[r2SCAN+rVV10] tetragonal In4Sc7YN12 [I4mm]: mixing energy relative to Sc2InN3 and Y2InN3 in the P4/mmm structure = 15.58 meV/atom